formula & symmetry & system & experiment & theory & remark & formation energy [eV/atom] \\
\hline
ZrNiSi$_{2}$ & Pmn2$_{1}$, orthorhombic & - & - & DFT-PBE & - & -0.64 \\
TaNb3C4 & Pm-3m & - & - & PET-MAD-S 1.6 (machine-learned potential) & - & -0.70 \\
zinc-blende SnC & F-43m & - & - & PBE+D3 & doubtful: it includes the strain energy of another functional's geometry & 0.73 \\
ordered Sn$_{0.375}$Ge$_{0.625}$ & P-43m, cubic & - & - & DFT (r2SCAN) & doubtful: it includes the strain energy of another functional's geometry & 0.04 \\
YGaO$_{3}$ & I4/mcm, tetragonal & - & - & LAK & doubtful: it includes the strain energy of another functional's geometry & -2.94 \\
ordered In$_{0.5}$Al$_{0.5}$N & I-42d, tetragonal & - & - & DFT (LDA) & - & -0.91 \\
ordered Sr$_{0.5}$Ca$_{1.5}$PbTiO$_{6}$ & P-4, tetragonal & - & - & DFT-PBE & doubtful: it includes the strain energy of another functional's geometry & -2.41 \\
FeRu$_{3}$ & P6$_{3}$/mmc, hexagonal & - & - & DFT (LDA) & doubtful: it includes the strain energy of another functional's geometry & -0.01 \\
In$_{2}$GaBAlSb$_{5}$ & C2, monoclinic & - & - & PET-OMat-S (machine-learned potential) & - & 0.06 \\
LaThRu$_{6}$B$_{4}$ & P6/mmm, hexagonal & - & - & PET-MAD-S 1.6 (machine-learned potential) & - & -0.53 \\
Hf$_{2}$ZrSe$_{6}$ & C2/m, monoclinic & 2D slab, 1-layer slab & - & vdW-DF-C09 & - & -1.30 \\
SnHfO3 & R-3 & - & - & DFT (r2SCAN) & doubtful: it includes the strain energy of another functional's geometry & -2.81 \\
BiSbTe3 & R3m & - & - & PET-OMat-S (machine-learned potential) & doubtful: it includes the strain energy of another functional's geometry & -0.16 \\
rock-salt LaSe & Fm-3m & - & formation enthalpy = -398.5 kJ/mol (298 K) & MACE-MPA-0 (machine-learned potential) & - & -2.01 \\
Mo$_{3}$Se$_{5}$Te & Cm, monoclinic & 2D slab, 1-layer slab & - & rev-vdW-DF2 & - & -0.53 \\
Ba$_{2}$Sn & Pnma, orthorhombic & - & - & DFT (LDA) & doubtful: it includes the strain energy of another functional's geometry & -0.62 \\
Zr$_{3}$WCo$_{2}$Si$_{3}$ & Amm2, orthorhombic & - & - & PW91 & - & -0.73 \\
Li2ClBr & P3m1 & - & - & DFT-PBEsol & - & -1.76 \\
H$_{5}$AsP$_{2}$O$_{10}$ & P-1, triclinic & - & - & r²SCAN+D3(BJ) & - & -1.64 \\
NiCu$_{5}$ & C2/m, monoclinic & - & - & DFT-PBEsol & - & 0.01 \\
Co$_{2}$PtPdSi$_{2}$ & P-4m2, tetragonal & - & - & SevenNet-l3i5 (machine-learned potential) & - & -0.50 \\
1T-SnSe2 & P-3m1 & sheet, 1 layer & - & PBE+D3 & - & -0.25 \\
TaTiHf$_{4}$Nb$_{2}$Si$_{8}$ & Cmmm, orthorhombic & - & - & DFT-PBEsol & - & -0.48 \\
MgZnCdO$_{3}$ & Cm, monoclinic & - & - & DFT-PBEsol & doubtful: it includes the strain energy of another functional's geometry & -1.70 \\
SrCdGeTe$_{4}$ & P-42m, tetragonal & - & - & PBEsol+D3 & doubtful: it includes the strain energy of another functional's geometry & -0.59 \\
MgCd3Zn4Se8 & P3m1 & - & - & PET-MAD-S 1.6 (machine-learned potential) & - & -0.88 \\
SiC & C2/m, monoclinic & - & SiC (phase not stated): formation enthalpy = -65.3 kJ/mol (298 K, marked uncertain) & DFT-PBEsol & - & 0.21 \\
BiSbS$_{3}$ & Cm, monoclinic & - & - & PBEsol+D3(BJ) & doubtful: it includes the strain energy of another functional's geometry & -0.41 \\
t-ZrO$_{2}$ & - & - & ZrO2 (phase not stated): formation enthalpy = -1098.2 kJ/mol & DFT (LDA) & doubtful: it includes the strain energy of another functional's geometry & -3.87 \\
SrCu$_{2}$O$_{3}$ & Cmmm, orthorhombic & - & - & DFT-PBEsol & - & -1.37 \\
Ga2Al4AsPSb4 & P3m1 & - & - & DFT (LDA) & doubtful: it includes the strain energy of another functional's geometry & -0.20 \\
ordered Mg$_{0.8}$Zn$_{0.2}$O & C2/m, monoclinic & - & - & DFT-PBEsol & - & -2.49 \\